DFT results

Task: estimate the RPBE//rev-vdW-DF2 result for the elementary step SiH3CH3* + * → SiH2CH3* + H* on Mo5Si3(110) with Si termination (remark: not checked against measurements).
Answer: reaction energy relative to isolated adsorbed species, without coadsorbate interactions -0.69 eV

Task: estimate the r2SCAN on r2SCAN+rVV10 geometries result for a Hf atom (in C7H12HfNO; bonded to N, O and 5 C, and to 2 O of the surface) of the adsorbed product of the step O-Hf(C5H5)(NMe2)2* + H2O → O-Hf(C5H5)(NMe2)(OH)* + HNMe2 (earlier: HfCp(NMe2)3 binds at O-H and loses NMe2 as HNMe2) on amorphous Ta2O5 bearing 4.7 OH groups per square nanometer (adsorbate coverage of 0.79 per nm²) (remark: one small patch, and a learned potential made the glass; the surface is metastable, as it has a lower form; the product may have lower forms).
Answer: Bader effective charge of hafnium in the ground state 2.42 e, final-state partial charge on Hf from Bader analysis, including the charge of the core hole 2.43 e and Bader electron gain ΔN of the adsorbate in response to core ionization (overestimates the transferred charge) 0.31

Task: estimate the r2SCAN+rVV10 result for the band of the bend of SiH bonded to three Si (8 modes per cell) beside the reacting site before the step SiCl4(g) → SiCl3* + Cl* (at two bonded surface atoms (bare Si and bare Si)) on Si(110) surface with all other sites capped by H (1.3 nm² per periodic cell).
Answer: lower end of the band's harmonic frequency range 605 1/cm and harmonic frequency ω of the band's highest-frequency mode 644 1/cm

Task: estimate the r2SCAN+rVV10 result for the reaction C2H5* + H* → C2H6(g) (recombinative desorption) at two bonded surface atoms (Ga-C2H5 and As-H) on otherwise uncovered (110) surface of GaAs (in-plane supercell area 1.35 nm²) (remark: this method missed its lab check on barriers; a higher saddle may lie on the way).
Answer: barrier height 1.47 eV and activation energy of the reverse reaction starting from the adsorbed products 1.86 eV

Task: estimate the harmonic transition-state theory on r2SCAN+rVV10//rev-vdW-DF2 result for the reaction Rh(PF3)* → Rh* + PF3* on Al/Rh-terminated RhAl(110) precovered with 7.9 P per nm² (slab cell with a surface area of 1.01 nm²) (remark: the same calculation in rev-vdW-DF2 missed its lab check on clean surfaces' barriers; the surface itself rearranges; the layer rearranges into a lower form than its reference; the layer has a lower arrangement that the search missed; counts from the reactant's rearranged layer; the top may be too high, as its layer is in a higher form than the reactant's; the search may have missed a lower arrangement of the layer; the barrier may be too low, as DFT didn't follow the whole path).
Answer: log10 of the forward rate constant in s⁻¹ at 200 °C 2.2, log10 of the forward rate constant in s⁻¹ at 300 °C 4.2 and log10 of the forward rate constant in s⁻¹ at 400 °C 5.6

Q: What does PBE0-D3(BJ)/SMD//B3LYP-D4 give for the aqueous cleavage of the Hf-N bond of Hf(NH2)3-NHHf(NH2)3 (a cluster model of a nitrogen-rich nitride of Hf) by HF2⁻ (1 M etchant, 3 more waters treated explicitly, bond from the metal to the incoming group forms first) (remark: this method missed its lab check; the change with temperature is unreliable; the metal has fewer neighbors than in many solids, so may react far more easily than its film; the metal may hold too few waters; ωB97M-V's barriers on metals are below measured ones; forms with a further bridge, which can be much lower, were left out)?
A: The log10 of the Eyring rate constant per bond (s⁻¹) at 80 °C and 1 M etchant is 6.6.

Q: What does HSE06 on r2SCAN+rVV10 geometries give for t-phase HfO2 (space group P42/nmc) with 6.25 cation% Si and 6.25 cation% Sn (relaxed lattice parameters and positions (zero stress), one Hf28Si2Sn2O64 SQS, no configurational averaging) (remark: not checked against measurements; the tetragonal cell is distorted, and is tetragonal only on average)?
A: The calculated band gap (counting any defect levels) is 5.35 eV.

Task: estimate the r2SCAN ΔSCF on r2SCAN+rVV10 geometries result for a surface Hf atom (bonded to 6 O; 0.8 Å below the adsorbate-free surface's top heavy atom) beside intact adsorbed BF3 on bare monoclinic HfO2(001) (coverage 0.95 per nm²) (remark: its lab check passed, but had no case like this; the surface is metastable, as it has a lower form; partly dissociated, with a bond stretched by over 18%; at best metastable, as a reacted form is lower; a bond of the surface opens; less sure for a transition metal in a compound).
Answer: Hf 4f7/2 chemical shift referenced to the substrate's own Hf 4f7/2 line 0.07 eV, Hf 4f7/2 core-level shift excluding final-state screening, relative to the same line of the substrate -0.13 eV and relaxation contribution to the Hf 4f7/2 chemical shift with respect to the substrate peak 0.20 eV

Q: What does HISS give for a Ta_i center in wurtzite gallium(III) nitride (P63mc, no. 186) (total magnetic moment 1 μB for q = +4 and 0 μB for q = +3, metastable configuration at q = +4) (remark: the same atoms are lower as another defect; an unsure charge correction; such barriers missed their lab check, and real ones can be far lower)?
A: The nonradiative electron capture barrier in the Marcus approximation, charge state +4 before capture is 1.46 eV, the ΔE_b for hole capture, q = +3 (classical, from potential energy curves along the configuration coordinate) is 0.03 eV and the Marcus barrier for hole capture in charge state +3 is 0.02 eV.

Q: What does r2SCAN+rVV10 give for the reaction Al-N + NH3 → Al-NH2 + H-N of one molecule with one Al-N bond in Al3O3N glass (at a representative 1.91 Å Al–N bond, with the attacked Al coordinated by 1 O and 3 N, and the leaving N by 4 Al at 87°, 113° and 114° to that bond) (remark: this method missed its lab check on reaction energies; a learned potential made the glass; other bonds change too; the search is unsure in glasses with a metal; the attacked bond doesn't fully break)?
A: The ΔE_rxn (vs. free molecule + empty glass, negative = favourable) is 1.88 eV.

Q: What does ωB97X-D3(BJ) give for the gas-phase protolysis Ti(CH3)Cl3 + (CH3)2NNH2 → Ti(CH3N(CH3)NH)Cl3 + CH4?
A: The entropy of reaction at 298 K and 1 bar is -40.5 J/(mol K) and the ΔZPE of reaction is -1.3 kJ/mol.

Task: estimate the harmonic transition-state theory on rev-vdW-DF2 result for HCOOH* → HCO* + OH* on Ru(0001) precovered with 5.9 O atoms/nm² (slab cell with a surface area of 1.02 nm²) (remark: this method missed its lab check on clean surfaces' barriers; the barrier may be too high, as the path starts above the reactants' lowest state; any barrier to entering the layer is left out).
Answer: log₁₀ of the reaction probability per gas-surface collision at 300 °C, without blocking by the layer -3.1

Q: What does ωB97M-V/SMD//B3LYP-D4 give for the OH⁻/N(CH3)4⁺ etching of the Ge-H bond of the GeH2(SiH3)-H cluster (model for SiGe) in water (1 M pre-complexed etchant, +3 explicit H2O, direct reaction, no adduct formed) (remark: this method missed its lab check; no saddle was found, so a constrained structure stands in for it)?
A: The ΔG(TS1) vs. separated reactants (Ge-O forms, Ge-H breaks, 25 °C) is 115.4 kJ/mol.

Task: estimate the ωB97M-V/SMD//B3LYP-D4 result for the third transition state in the aqueous oxidation of the Si-H bond of SiH(GeH3)(OH)-H (a cluster model of SiGe) by peracetic acid (3 further explicit waters, etchant at 1 mol/L, multistep oxidation; at this point: H-O forms, Si-H breaks, O-O breaks and 3 H transfers).
Answer: Si-H Wiberg bond order (bond to the leaving group) 0.59, intrinsic atomic orbital (IAO) charge on the Si center 0.99 e and intrinsic atomic orbital (IAO) charge of the departing hydrogen -0.16 e

Q: What does r2SCAN meta-GGA give for Ir migration by the vacancy mechanism in TiC (Fm-3m) (on Ti's site, paired with a vacancy of Ti) (remark: not checked against measurements; activation energies built on it missed their lab check)?
A: The migration barrier in all three dimensions is 6.63 eV and the energy of the highest solute–vacancy exchange transition state above the lowest-energy solute–vacancy pair is 6.63 eV.

Task: estimate the ωB97M-V/SMD//B3LYP-D4 with no outer waters result for the aqueous species WO3(C6H5O)(OH)²⁻ (distorted trigonal bipyramidal, singlet, ligand bound by 1 phenolic O; ligand, in any protonation state: phenolate).
Answer: E_HOMO -7.831 eV, LUMO energy (may be a diffuse state) 1.056 eV, Gibbs energy of solvation in a continuum solvent -826.8 kJ/mol and dipole moment (origin at the center of mass) 9.15 D

Q: What does DFT-LDA give for ZrO2 with the monoclinic P21/c structure and dual cation substitution by Ba (6.25%) and Nb (12.5%) (relaxed lattice parameters and positions (zero stress), one Zr26Nb4Ba2O64 SQS, no configurational averaging) (remark: not checked against measurements)?
A: The mean optical dielectric constant is 5.51.

Task: estimate the HISS result for an O vacancy near the interface of SiO2 on the polar faces of 4H-SiC (model 3) (0.8 Å into the amorphous SiO2 from interface 1, the Si face, (0001), of 4H-SiC against SiO2) (remark: one site in one model; the same calculation in HSE06 missed its lab check).
Answer: trap energy E_T − E_V for the +2/0 transition, with E_V of 4H-SiC 0.03 eV

Q: What does PBEsol on HSE06 geometries give for a Cu_Hf center in hafnon (hafnium orthosilicate) (charge +1, spin 2, about C1 symmetry, nucleus: Cu with 5 O at 1.93 to 2.06 Å, part of the defect and with the most spin) (remark: transition-metal guests' couplings missed their lab check; a lower, rearranged state exists; much of the isotropic part may be the PAW potential's error; the orbital term is left out, and may be large)?
A: The ⁶³Cu isotropic hyperfine constant is -84.5 MHz.

Task: estimate the HSE06 ΔSCF on r2SCAN+rVV10 geometries result for a Si atom (in C3H9Si; bonded to 3 C, and to O of the surface) of reacted SiMe3Cl (split into C3H9Si (on O) and Cl (on La)) on hydroxylated hexagonal La2O3(0001) with a surface OH concentration of 10.0 × 10¹⁴ cm⁻² (adsorbate coverage of 0.83 per nm²) (remark: its lab check passed, but had no case like this; one of several forms of this termination; the surface is metastable, as it has a lower form; other products may be lower; a little less sure, as it converged slowly).
Answer: E_B(Si 2p3/2) (adsorbate-free surface E_vac = 0, calibrated to one experimental line) 104.30 eV

Task: estimate the HSE06 on r2SCAN geometries result for a Zn atom (bonded to 4 O; 3.63 Å from the defect) at an O vacancy holding two H (charge 0; as two H on metals; the missing O was bonded to 1 Ga and 3 Zn; nearest metals Ga at 1.6 Å, Zn at 2.1 Å, Zn at 2.2 Å, Zn at 3.0 Å and Zn at 3.5 Å) in amorphous Ga-Zn-O with Ga:Zn = 1:5 (remark: such values missed their lab check; a learned potential made the glass; includes a lasting rearrangement of the glass).
Answer: ⁶⁷Zn quadrupole coupling C_Q (eQV_zz/h) 25.6 MHz

Q: What does r2SCAN-D4//ωB97X-D3(BJ) give for the gas-phase ion-pair formation e⁻ + Si(OMe)3(Me-amd) → Si(OMe)3⁺ + Me-amd⁻ + e⁻ (Me-amd: N,N'-dimethylacetamidinato) (remark: not checked against measurements)?
A: The minimum energy thermochemically required for the reaction at 0 K is 8.68 eV.

Q: What does LAK on r2SCAN geometries give for an O atom (bonded to 3 Ga; 3.57 Å from the defect) at an O vacancy (charge +2; the missing O was bonded to 3 Ga; nearest metals Ga at 1.9 Å, Ga at 2.2 Å, Ga at 2.9 Å, Ga at 3.0 Å and Ga at 3.2 Å) in Ga2O3 in the amorphous phase (remark: such values missed their lab check; a learned potential made the glass; includes a lasting rearrangement of the glass)?
A: The ¹⁷O QCC (C_Q) is -3.86 MHz.

Task: estimate the HISS result for a Ni_Ge center in rutile germania (N↑ − N↓ equivalent to 0 μB at q = 0 and 1 μB at q = -1) (remark: from an extrapolated curve; such barriers missed their lab check, and real ones can be far lower).
Answer: classical electron capture barrier at charge 0 from the configuration coordinate diagram 1.36 eV